compound & space group & case & functional & remark & result \\
\hline
Ca3Ni7Ge2 & R-3m & - & LAK & doubtful: it includes the strain energy of another functional's geometry & formation energy -0.19 eV/atom \\
Mo2 S8 Ti1 V1 & P3m1, #156 & - & rVV10 & - & density of states within about 0.4 eV of the Fermi level 0.255 states/eV per atom; spin polarisation near the Fermi level -19.75 %; largest spin moment on one atom 0.816 μB \\
Mo6Cr7 & R-3m & (10-11) surface, 12.3 Å film & HISS & - & calculated band gap 0.00 eV \\
Hf2V2C3N & Pmmm & neutral V vacancy (next to 4 C and 2 N), 32-atom cell & r2SCAN+SOC & - & density of states within about 0.4 eV of the Fermi level 0.446 states/eV per atom \\
Ag2 Cu1 S4 Ti1 & I4̄2m, #121 & neutral Ag-site vacancy (V_Ag), 40-atom supercell, referenced to the pure elements & DFT-PBEsol & - & formation energy 1.13 eV \\
Cu4 Ru1 Y5(101) surface & P4/mmm, #123 & 10.0 Å slab & hybrid DFT (HSE06) & doubtful & density of states within about 0.2 eV of the Fermi level 0.577 states/eV per atom \\
Sn3 Te4 & R3̄m, #166 & neutral antisite Te on the Sn sublattice (Te_Sn) (site 2 of 2), supercell size: 28 atoms, chemical potential limit: Sn-rich & r2SCAN+rVV10 & doubtful & formation energy 1.29 eV \\
Sn1 Te1 & P3̄m1, #164 & neutral Sn-site vacancy (V_Sn), supercell size: 36 atoms, chemical potential limit: Te-rich & optPBE-vdW & doubtful: it includes the strain energy of another functional's geometry & formation energy -0.42 eV \\
Co10 Fe1 Mn3 & Pm, #6 & - & MEAM (force field) & - & transverse speed of sound in a polycrystal 2.881 km/s; elastic Debye temperature 427.9 K \\
ordered V₂Ge₀.₅Si₀.₅N(112̄0) surface & P6̄m2, #187 & 4.4 Å slab & hybrid DFT (HSE06) & doubtful: it includes the strain energy of another functional's geometry & surface energy 1.84 J/m2 \\
ordered CdS₀.₂₅Te₀.₇₅ & Pmm2, #25 & Sb incorporated on the Cd sublattice (Sb_Cd) (next to 4 Te), 1 out of 16 & DFT (r2SCAN) & - & lattice constant a 4.497 Å; lattice constant b 9.174 Å; lattice constant c 6.391 Å; mean distance from the doped site to its 4 nearest neighbours 3.039 Å; change in volume per atom 1.428 % \\
ordered Cs₀.₂₅Li₀.₇₅Ta₀.₅Nb₀.₅S₃ & C2/m, #12 & - & DFT (r2SCAN) & doubtful: the gap is so narrow that the bands may be inverted & hole mass (harmonic mean over directions) 0.124 m_e \\